First-principles data

Q: What does ωB97M(2)//PBE0-D3(BJ) give for the gas-phase reaction AlCl2(OCH2CF3) → AlCl2 + OCH2CF3 (remark: not checked against measurements)?
A: The BDE at 298 K is 490.3 kJ mol⁻¹.

Q: What does RPBE//r2SCAN+rVV10 give for the reaction N-SiH2I* + N → N-SiHI* + NH (hydrogen abstraction by a radical; following N-H* + SiH2I2 → N-SiH2I* + HI; the grafted Si is bonded to one NH of the surface) on (0001) surface of β-Si3N4 covered with NH2 (6.0 nm⁻²) and NH (6.0 nm⁻²) (1.50 nm² cell) (remark: not checked against measurements)?
A: The activation energy from the adsorbed state is 0.22 eV, the transition-state energy relative to the separated reactants is 0.26 eV, the ΔE‡_rev (adsorbed products → TS) is 0.33 eV and the overall barrier height including desorption, max(E_j − E_i) over all states i and later states j is 0.26 eV.

Task: estimate the rev-vdW-DF2//r2SCAN+rVV10 result for the reaction SiH2* → Si* + H2(g) (elimination from an adsorbed fragment; the group's H leaves with one of its own H atoms) bridging neighbouring atoms of two dimers in one row (Ge and Ge) on otherwise adsorbate-free Si(001)-(2×1) capped by one monolayer of Ge (2.36 nm² cell) (remark: not checked against measurements; the reference surface relaxed to a lower form).
Answer: reaction energy to the separated products 0.86 eV, surface reaction energy excluding product desorption 0.84 eV and E_des (product) 0.02 eV

Q: What does harmonic transition-state theory on RPBE//rev-vdW-DF2 give for the conversion of PtCl2(CO)2* + SiH3* into PtCl(CO)2* + SiH3Cl* on the Si-terminated PtSi(011) slab (bulk cell with b < a < c) (remark: a pose with a barely broken bond is lower; the barrier may be far too high, as the path may not begin at the reactant's lowest pose; further bonds break past the saddle)?
A: The 200 °C forward rate constant per site at unit coverages, log10(k/s⁻¹) is 12.5, the 300 °C forward rate constant per site at unit coverages, log10(k/s⁻¹) is 12.3 and the 400 °C forward rate constant per site at unit coverages, log10(k/s⁻¹) is 12.2.

Q: What does PBEsol ΔSCF on r2SCAN+rVV10 geometries give for an F atom (in F5W; bonded to W) of the adsorbed product of the step O-H* + WF6 → O-WF5* + HF on surface-hydroxylated (0001) α-Al2O3 (areal density of bridging OH = 15.3 nm⁻²) (coverage 0.73 per nm²) (remark: not checked against measurements; the product may have lower forms; less sure, as electrons probably drifted into a level that the hole pulls down)?
A: The F 1s XPS chemical shift referenced to the F atom bonded to W in the free WF6 molecule is -4.43 eV.

Q: What does ωB97M-V/SMD//B3LYP-D4 give for the aqueous cleavage of the Zn-O bond of Zn(OH)(H2O)2-OZn(OH)(H2O)2 (a cluster model of an oxide of In, Ga, Zn or Sn, such as IGZO or ITO) by acetic acid (3 further explicit waters, etchant at 1 mol/L, a path on which the metal first binds the new group) (remark: this method missed its lab check; the metal has fewer neighbors than in many solids, so may react far more easily than its film; the metal may hold too few waters; ωB97M-V's barriers on metals are below measured ones; forms with a further bridge, which can be much lower, were left out)?
A: The gas-phase electronic component of the free-energy barrier at 25 °C is 30.6 kJ mol⁻¹, the continuum solvation correction ΔΔG_solv to the free-energy barrier at 25 °C is 0.5 kJ mol⁻¹, the ZPE part of the Gibbs barrier (25 °C) is -2.0 kJ mol⁻¹, the thermal enthalpy component of the free energy barrier at 25 °C is -2.0 kJ mol⁻¹ and the entropic component of the activation free energy (−TΔS, 25 °C) is 3.1 kJ mol⁻¹.

Task: estimate the ωB97M-V//ωB97X-D3(BJ) result for gaseous LaEtCl (name: chloro(ethyl)lanthanum) (remark: not checked against measurements).
Answer: adiabatic ionization energy (AIE) 5.18 eV

Q: What does PBEsol give for randomly distributed H interstitials in Al-Sc compound Al3Sc (Pm-3m) (5.8 per 100 lattice sites, begun on the site that a learned potential chose) (remark: the interstitials may not be on their most stable site)?
A: The shortest H–H distance is 2.27 Å, the minimum interatomic distance r_min for H-Sc pairs is 1.89 Å, the minimum interatomic distance r_min for H-Al pairs is 1.80 Å, the shortest Sc–Sc distance is 4.02 Å, the minimum interatomic distance r_min for Sc-Al pairs is 2.75 Å and the shortest Al–Al distance is 2.73 Å.

Task: estimate the RPBE result for the coherent interface of C54 TiSi2(001) with Al-terminated α-Al2O3(0001) (matched at 1:1 surface cells, rotated by 0.1°, Al2O3 strained by 0.4% and -0.2%, with a the shortest axis and c the longest) (remark: the same calculation in r2SCAN missed its lab check; an idealized interface; a lower structure may exist; the interface was relaxed in a higher electronic state).
Answer: interfacial work of adhesion 0.66 J/m^2 and work of separation W_sep without interfacial atom transfer 1.02 J/m^2

Task: estimate the ωB97M-V/C-PCM//B3LYP-D4 result for H3O⁺-promoted Si–N hydrolysis of the hydrogen-rich nitride or polysilazane cluster model SiH3-NHSiH3 in water (3 further explicit waters, etchant at 1 mol/L, associative path) (remark: this method missed its lab check; rough, as its top isn't a saddle; ωB97M-V's Si-N barriers are far below those from measured etch rates).
Answer: ΔG‡ at 25 °C (maximum rise in G from the reactants or any prior minimum) 32.0 kJ mol⁻¹ and log10 of the pseudo-first-order Eyring rate constant per bond in s⁻¹ at 25 °C and 1 mol/L etchant 7.2

Q: What does scalar-relativistic MP2 give for the Ni + Zr system (two neutral atoms in free space) (lowest electronic state found, head-on collision, by centre-of-mass energy) (remark: not checked against measurements; far from CCSD(T), as second order isn't enough)?
A: The r_min at 1 eV is 1.523 Å, the r_min at 3 eV is 1.481 Å, the r_min at 10 eV is 1.376 Å and the r_min at 30 eV is 1.221 Å.

Q: What does ωB97M-V//ωB97X-D3(BJ) give for the reaction CoF2(NH2)(g) + e⁻ → CoF2(g) + NH2⁻(g) (remark: not checked against measurements)?
A: The thermochemical threshold E_th(0 K) is 0.84 eV.

Task: estimate the PBEsol result for δ-Ga (R-3m) (r2SCAN structure).
Answer: product of bulk resistivity and electron mean free path for current along a, with constant mean free path 10.6 ×10⁻¹⁶ Ω m², product of bulk resistivity and electron mean free path for current along c, with constant mean free path 9.99 ×10⁻¹⁶ Ω m² and resistivity scaling figure of merit ρλ (constant-λ approximation, from orientation-averaged σ) 10.4 ×10⁻¹⁶ Ω m²

Q: What does r2SCAN on HSE06 geometries give for a substitutional copper impurity at the titanium site in anatase (TiO2) (charge +2, spin 5/2, about Cs symmetry, nucleus: Cu with 6 O at 1.93 to 2.01 Å, part of the defect and with the most spin) (remark: not checked against measurements; a lower, rearranged state exists)?
A: The nuclear quadrupole coupling constant e²qQ/h of ⁶³Cu is -6.80 MHz.

Task: estimate the r2SCAN result for a substitutional phosphorus impurity at the indium site in cubic In2O3 (charge +2, C2 symmetry, atom: the defect's P, with 4 O as neighbours).
Answer: on-site IFC along the stiffest principal axis (rest of the lattice fixed) 59.7 eV/Å², second-largest eigenvalue of the single-atom Hessian (all other atoms frozen) 48.0 eV/Å² and minimum principal value of the onsite force-constant tensor Φ_ii (all other atoms clamped) 44.7 eV/Å²

Q: What does scalar-relativistic r2SCAN give for the K + Ru system (two neutral atoms in free space) (lowest electronic state found, positive if the Ru end is positive)?
A: The dipole moment with the atoms 1.2 Å apart is 1.13 D, the dipole moment with the atoms 1.3 Å apart is 0.71 D, the dipole moment with the atoms 1.4 Å apart is 0.29 D, the dipole moment with the atoms 1.5 Å apart is -0.40 D, the dipole moment with the atoms 1.6 Å apart is -1.09 D and the dipole moment with the atoms 1.8 Å apart is -2.43 D.